First-principles data

crystal, space group, system, method, remark, result
Al5Cu, Pmmm, -, EAM (force field), -, lowest ω_opt(Γ) (< 0 if imaginary) 81.06 cm^-1
Nb2SrBaO6, Fm-3m, under 10 GPa pressure, TM, -, cell volume per atom 12.9 Å³/atom
SnIn2Cl2Br2, C2/m, -, rVV10, doubtful, harmonic average of the effective mass of holes over crystal directions 0.703 mₑ
Ag4Au2TaNbSe7S, Pm, -, DFT (PBEsol), -, bulk elastic modulus 29 GPa
K2Li2PbO4, C2/m, -, DFT (LDA), doubtful: it includes the strain energy of another functional's geometry, formation energy per atom -1.71 eV per atom
CdMgO2, R3m, under 4 GPa pressure, DFT (r2SCAN), doubtful, static dielectric constant κ 7.4
InCaSrNaBr6, R3, -, DFT (PBEsol), -, effective mass of electrons 0.78 mₑ
CdRb2GeSe4, I-42m, same cell size and shape as K2CdGeSe4, B1WC, -, theoretical minimum direct band gap 2.997 eV
GaTa, Cmcm, -, PET-MAD-S 1.6 (machine-learned potential), -, cell volume per atom 16.3 Å³/atom
Hg2MgSe2Te, Imm2, -, DFT (PBEsol), without LO-TO splitting, highest optical phonon frequency at Γ 276 cm^-1
RuHfSc4, P4/mmm, -, r2SCAN+rVV10, -, DOS within ~0.2 eV of EF 0.916 states/eV per atom
Pd5In, P-6m2, on the lattice of Ag5In, DFT (LDA), -, DOS within ~0.2 eV of EF 1.784 states/eV per atom
GaAuTi, F-43m, same cell size and shape as HfAuGa, evGW@r2SCAN, -, theoretical minimum direct band gap 1.495 eV
bcc sulfur hexafluoride, -, under 4 GPa pressure, rVV10, without LO-TO splitting, highest optical phonon frequency at Γ 817 cm^-1
Mg5ZnO6, P-6m2, -, hybrid DFT (HSE06), -, lattice parameter a 3.482 Å; lattice constant c 12.64 Å; mass density 3.540 g/cc; average distance from each atom to its closest neighbor 2.010 Å
Ba2Mn2FeCoP4, C222, at 9 GPa, hybrid DFT (HSE06), -, DOS within ~0.2 eV of EF 0.379 states/eV per atom
Ga3B2As4Sb, R3m, -, DFT (r2SCAN), -, lowest ω_opt(Γ) (< 0 if imaginary) 49.55 cm^-1; average lattice thermal conductivity at room temperature 27.20 W m-1 K-1; phonon thermal conductivity κph in the plane normal to c at room temperature 31.05 W m-1 K-1; lattice thermal conductivity (κxx + κyy + κzz)/3 at room temperature with one isotope per element 28.11 W m-1 K-1
V2PdO6, P-1, same cell size and shape as CuV2O6, DFT (PBEsol), -, lowest ω_opt(Γ) (< 0 if imaginary) 101.6 cm^-1
AgNCO, Cmcm, -, r2SCAN+D3(BJ), -, lowest ω_opt(Γ) (< 0 if imaginary) 21.67 cm^-1
AuAgPd2, P2/m, -, hybrid DFT (HSE06), -, cell volume per atom 16.2 Å³/atom
Ni5Mo, P-62m, -, DFT (r2SCAN), without LO-TO splitting, highest optical phonon frequency at Γ 295 cm^-1
CdCaO2, P3121, -, PBEsol0+SOC, -, elastic stiffness c33 136.2 GPa; elastic stiffness c44 18.81 GPa; VRH Poisson's ratio 0.393; longitudinal acoustic velocity (polycrystalline average) 5.208 km/s; shear sound speed (polycrystalline) 2.190 km/s; Debye temperature ΘD from the average sound velocity 294.2 K
BaSrPt, I4mm, -, HISS, -, DOS within ~0.2 eV of EF 0.449 states/eV per atom
Y4Hf3ZrP4, C2/m, -, DFT (PBEsol), -, cell volume per atom 20.0 Å³/atom